Computed values

| Formula | Symmetry | System | Theory | Result |
|---|---|---|---|---|
| NaCdHBr2 | Pmmm | - | WC | harmonic average of the effective mass of holes over crystal directions 0.784 m_0 |
| In3AlN4 | R3m | -0.8% biaxial strain in the (0001) plane | GFN1-xTB (tight binding) | atomic volume 15.9 Å^3/atom |
| Ga2Al3As5 | C2 | - | PBEsol | atomic volume 22.8 Å^3/atom |
| TaMoSTe3 | P3m1 | -2.4% uniaxial strain along [1-100] | optB88-vdW | density of states within about 0.2 eV of the Fermi energy 0.587 states/eV per atom; energy relative to the unstrained structure 5.649 meV atom⁻¹; uniaxial stress (tension positive) -2.943 GPa |
| SrBiO2I | Cmcm | -1.5% uniaxial strain along [100], other dimensions held | PBEsol+D3 | harmonic average of the effective mass of holes over crystal directions 1.628 m_0; energy relative to the unstrained structure 1.877 meV atom⁻¹; uniaxial stress (tension positive) -1.849 GPa |
| HZO | I4_1/a | - | PBEsol | lowest optical phonon frequency at Γ (imaginary shown as negative) 83.69 cm-1 |
| RbInCuN2 | P-4m2 | - | PBE | density of states within about 0.2 eV of the Fermi energy 0.920 states/eV per atom; largest atomic spin magnetic moment 0.000 μB; spin polarisation near the Fermi level -92.84 % |
| MgZnS2 | P4/mmm | on the lattice of MgZnSe2 | PBE | computed energy band gap 0.00 eV |
| TiNbSi4 | Amm2 | -1.5% uniaxial strain along [001] | PBEsol | a-axis lattice constant 3.588 angstrom; b-axis length 3.535 angstrom; c lattice constant 13.38 angstrom; density ρ 4.955 g/cm³; mean nearest-neighbour (NN) spacing 2.505 angstrom; shortest bond length from Ti to its first coordination sphere 2.567 angstrom |
| ZrNb3Al2C2 | P3m1 | - | LDA | density of states within about 0.2 eV of the Fermi energy 0.399 states/eV per atom |
| WNb2Mo3Co7 | R3m | - | PBEsol | a-axis lattice constant 4.729 angstrom; c lattice constant 25.35 angstrom; density ρ 10.86 g/cm³; mean nearest-neighbour (NN) spacing 2.466 angstrom; shortest bond length from Co to its first coordination sphere 2.349 angstrom; maximum first-shell bond length around cobalt 2.837 angstrom |
| strontium monosilicide | Cmcm | on the lattice of CaSi | LAK | density of states within about 0.2 eV of the Fermi energy 0.259 states/eV per atom; mean Fermi velocity ⟨v_F⟩ 3.698 10⁵ m/s |
| TiNbCo3Al3 | R-3m | - | PBEsol | density of states within about 0.2 eV of the Fermi energy 0.647 states/eV per atom |
| Ta2NbWO8 | C2/m | - | PET-OMat-S (machine-learned potential) | lowest optical phonon frequency at Γ (imaginary shown as negative) -105.1 cm-1 |
| MgCd3Se4 | Amm2 | +3% uniaxial strain along [100], other dimensions held | PBE | mean nearest-neighbour (NN) spacing 2.666 angstrom; shortest bond length from Cd to its first coordination sphere 2.695 angstrom; maximum first-shell bond length around cadmium 2.718 angstrom |
| In2PSb | P3m1 | - | SevenNet-l3i5 (machine-learned potential) | lowest optical phonon frequency at Γ (imaginary shown as negative) 47.53 cm-1 |